Calculated properties

AlN, layered hexagonal, buckling suppressed by constraint, In dopant on 33.3% of cation sites (in-plane cell vectors of the wurtzite phase's (0001) plane scaled by -3% biaxial strain, one special quasi-random Al32In16N48 cell) was studied in r2SCAN+rVV10 (remark: not checked against measurements), where its relative energy (wurtzite film = 0) equals 689.5 meV per formula unit. Within DFT (PBEsol), N interstitial at the Σ3 (111)[1-10] symmetric tilt grain boundary in CsCl-type NiAl (areal solute density 1/0.57 nm⁻²) (remark: not checked against measurements) is found to have a segregation energy at the most stable site, relative to an interstitial site in bulk NiAl (negative = favourable) of -1.16 eV. Within HSE06 hybrid DFT, wurtzite AlN containing 16.7 at.% gallium relative to total cations (fully relaxed, single Al40Ga8N48 SQS) (remark: the same calculation in r2SCAN+rVV10 missed its lab check) is found to have a k_t² of 5.4 %. The etch step (*O)3SnF + H2O(g) → (*O)2SnF(OH)···*OH (H2O adding across the Sn-O back bond; Sn in place of the reacting Si atom) on α-cristobalite SiO2(101) at a single-silanol coverage of 4.9 groups/nm² (1.63 nm² surface cell) was studied in transition-state theory on r2SCAN+rVV10 (remark: this method missed its lab check on barriers), where its log base 10 of the number of barrier crossings per second per open site from the gas at 600 °C and 1 Torr equals 4.2, its base-10 logarithm of the first-order rate constant in s⁻¹ for reaction of the adsorbed reactant at 25 °C equals 3.6, its base-10 logarithm of the first-order rate constant in s⁻¹ for reaction of the adsorbed reactant at 250 °C equals 7.7 and its base-10 logarithm of the first-order rate constant in s⁻¹ for reaction of the adsorbed reactant at 600 °C equals 9.8. gaseous Nb(OEt)4⁻ (singlet, anion of: tetraethoxoniobium) was studied in ωB97M-V//ωB97X-D3(BJ), where its E(triplet) − E(singlet) equals 0.53 eV. AsH3 adsorbed on hydroxylated α-Al2O3(0001), with 15.3 bridging OH per nm² (coverage 0.73 per nm², intact) was studied in RPBE-D3//r2SCAN+rVV10 (remark: not checked against measurements), where its adsorbate binding energy E_b (more negative = stronger binding) equals -0.34 eV. An O atom (bonded to 2 In, 1 Ga and 1 Zn at 1.98 to 2.30 Å) in amorphous InGaZnO4 of low density (5.53 g/cm³) (defect-free, quenched sample 7) was studied in r2SCAN with semicore states (remark: such values missed their lab check; a learned potential made the glass), where its C_Q(¹⁷O) equals 3.09 MHz. Ce-substituted Pca2₁ Hf0.5Zr0.5O2, 6.25% of cation sites (lattice-matched to the polar phase's (111) plane under 0% biaxial strain, own minimum-energy orientation, cation disorder from a single Hf15Zr15Ce2O64 SQS) was studied in DFT-LDA (remark: not checked against measurements), where its shortest lattice parameter of the pseudocubic cell equals 5.031 angstrom, its intermediate pseudocubic lattice constant equals 5.047 angstrom and its longest pseudocubic axis equals 5.209 angstrom. dissociative ionization of gas-phase InHF by electron impact to give InF⁺ + H + 2e⁻ was studied in ωB97M-V//ωB97X-D3(BJ) (remark: not checked against measurements), where its reaction threshold energy from thermochemistry at 0 K equals 10.72 eV. Within DD-PBE0, self-trapped holes (a peroxide at charge +2) in amorphous Ga-Zn oxide (Ga:Zn = 1:1) (on atoms within a few Å of an O site at the top of the valence band, originally bonded to Zn at 1.89 Å, Zn at 1.90 Å, Zn at 1.91 Å, Fermi level at the conduction band minimum, against the perfect film) (remark: a learned potential made the glass; not checked against measurements, and a related check on crystals missed; one site in one model) is found to have an E_form, charge state +2 of 5.90 eV. Bis(ethylcyclopentadienyl)ruthenium adsorbed on a full inhibitor layer of dichlorodimethylsilane (bound by SiMe2Cl2 → SiC2H6Cl* + Cl*; 1.7 per nm²), less one molecule per cell, on bare TiN(100) (1.78 nm² cell) was studied in transition-state theory on optB88-vdW//r2SCAN+rVV10 (remark: not checked against measurements; with estimated vibrations), where its activation energy for molecular desorption from the Arrhenius equation at 250 °C equals 1.39 eV, its log10 of the molecular desorption rate constant in s⁻¹ at 150 °C equals 1.7, its log10 of the molecular desorption rate constant in s⁻¹ at 250 °C equals 4.8 and its log10 of the molecular desorption rate constant in s⁻¹ at 350 °C equals 7.0. Within rev-vdW-DF2, the band of the Al-Cl stretch of Cl bonded to Al (one mode per cell) at the reacting site after the step MoOCl4 → MoOCl3* + Cl* on clean Al(111) surface (cell area 1.1 nm²) (remark: the product may have lower forms) is found to have an average interatomic distance in the bonds that stretch of 2.187 angstrom. Within harmonic transition-state theory on optB88-vdW//rev-vdW-DF2, the reaction Cu(Cp)* → Cu(cyclo[CCHCHCHCH])* + H* on Al-terminated θ-CuAl2(001) (remark: the same calculation in rev-vdW-DF2 missed its lab check on barriers) is found to have a log10 of the forward rate constant in s⁻¹ at 200 °C of -0.9, a log10 of the forward rate constant in s⁻¹ at 300 °C of 1.4, a log10 of the forward rate constant in s⁻¹ at 400 °C of 3.0 and a lg(k_rev/s⁻¹) at 300 °C, site-normalised, unit coverages of 1.4. Within r2SCAN on r2SCAN+rVV10 geometries, a surface Mo atom (bonded to O and 9 Mo, and to N of the adsorbate; 1.1 Å below the adsorbate-free surface's top heavy atom) beside adsorbed atomic N on Mo(110)-(2×1) with 0.5 ML of O in threefold hollow sites (adsorption density 0.89 nm⁻²) is found to have a ground-state Bader charge of Mo of 0.75 e and a Bader atomic charge q(Mo) in the core-hole final state, hole charge counted of 0.30 e. Within r2SCAN+rVV10, an antipolar o-HfO2 (100) film (Pbca, freestanding, 6 cation layers thick) (indices based on a 10.0 × 5.2 × 5.0 Å unit cell, 1×2 in-plane supercell, no adsorbates) (remark: not checked against measurements) is found to have a vertical distance from cation layer 1 to cation layer 2, counted from the surface and averaged over the upper and lower faces of 2.325 angstrom, a vertical distance from cation layer 2 to cation layer 3, counted from the surface and averaged over the upper and lower faces of 2.707 angstrom and a vertical distance from cation layer 3 to cation layer 4, counted from the surface and averaged over the upper and lower faces of 2.297 angstrom. Within rev-vdW-DF2, an adlayer of NO on Ni/Si-terminated NiSi(111) (1.16 nm² cell) (remark: not checked against measurements; the surface itself rearranges) is found to have an average adsorption energy per adsorbate at a coverage of 3.5 nm⁻² (negative if bound) of -2.78 eV, an average adsorption energy per adsorbate at a coverage of 4.3 nm⁻² (negative if bound) of -2.74 eV, an average adsorption energy per adsorbate at a coverage of 5.2 nm⁻² (negative if bound) of -2.53 eV, an average adsorption energy per adsorbate at a coverage of 6.9 nm⁻² (negative if bound) of -2.26 eV and an average adsorption energy per adsorbate at a coverage of 8.6 nm⁻² (negative if bound) of -2.02 eV. Within r2SCAN+rVV10, tricarbonyl(1,3-cyclohexadiene)ruthenium adsorbed on bare RuO2(110) (molecular adsorption, coverage 0.85 nm⁻²) (remark: partly dissociated, with a bond stretched by over 18%; the slab's magnetism is unchecked; the slab's magnetism is probably much exaggerated) is found to have an adsorption-induced deformation energy of the surface of 2.49 eV, a ΔE_def of the adsorbate of 4.07 eV, a ΔE_int of the deformed adsorbate and slab of -8.75 eV and an E_c^nl contribution to E_ads of -0.88 eV. Within ωB97M-V//ωB97X-D3(BJ), the gas-phase dissociation HfCl2(OEt)⁺ → HfCl(OEt) + Cl⁺ (remark: not checked against measurements; the spin-orbit correction may lower a closed shell slightly too much) is found to have a dissociation energy (T = 0 K) of 10.98 eV. Within HSE06 on r2SCAN geometries, V(W) migration in trigonal ditungsten carbide (P-31m, trigonal) (self-diffusion) (remark: not checked against measurements; a hybrid on so coarse a k-mesh is unreliable in a metal; activation energies built on it missed their lab check) is found to have a diffusion barrier along [001] of 2.82 eV. Within ωB97M-V//ωB97X-D3(BJ), the gas-phase reaction HfI4 + Si(NH2)4 → Hf(NHSi(NH2)3)I3 + HI (second reactant: a molecular model of an amino group; surface modeled: silicon nitride) (remark: not checked against measurements; another of the model's groups binds in the highest saddle, which may lie too low) is found to have a H(TS) − H(separated reactants) at 298 K on the singlet (S = 0) surface of -21.3 kJ/mol. Within LC-ωPBE-D3(BJ)/SMD//B3LYP-D4 with no outer waters and a literature proton hydration energy, the aqueous half-reaction [NiF3(H2O)3] + e⁻ ⇌ [NiF3(H2O)3]⁻ (remark: the same calculation in ωB97M-V/SMD missed its lab check; the method's mean absolute error on like measurements is 0.44 V) is found to have an E° vs SHE of 1.80 V. Within transition-state theory on r2SCAN+rVV10, the reaction HfCp(NMe2)3 → Hf(C5H5)(NMe2)2* + NMe2* (HfCp(NMe2)3 = (cyclopentadienyl)tris(dimethylamido)hafnium) on clean W(110) surface (10 Pa gas pressure, 1.13 nm² cell) (remark: this method missed its lab check on sticking probabilities; crowded by its periodic images; the adsorbed molecule has a nearly broken bond; with estimated vibrations) is found to have a log10 of the attempt frequency for reaction from the adsorbed state in s⁻¹ at 250 °C of 10.8 and a log10 of the rate constant from the adsorbed state in s⁻¹ at 250 °C of -1.4. Within rev-vdW-DF2//r2SCAN+rVV10, the etch reaction SrF2(s) + 2 CH4(g) → Sr(CH3)2(g) + 2 HF(g) of SrF2(s) (Fm-3m) (remark: only r2SCAN+rVV10 has a lab check's verdict) is found to have a total reaction energy per atom removed of 9.68 eV. Within r2SCAN meta-GGA, an O atom (bonded to 1 Ga and 2 Zn; 3.12 Å from the defect) at an O vacancy holding one H (charge +1; as H on metal; the missing O was bonded to 1 In, 1 Ga and 2 Zn; nearest metals Ga at 1.8 Å, Zn at 2.0 Å, Zn at 2.4 Å, In at 2.6 Å and Zn at 3.5 Å) in amorphous multicomponent oxide with In, Ga and Zn cations in a mole ratio of 2:1:3 (remark: not checked against measurements; a learned potential made the glass; without the cell's charged background, about 0.2 eV higher per unit of positive charge; with the core hole its sign may differ) is found to have an O 1s XPS binding energy shift (initial-state approximation) referenced to the mean of all O sites in the defect-free film of 0.42 eV and an initial-state contribution to the O 1s binding energy shift, referenced to the same atom with no defect present of 0.05 eV.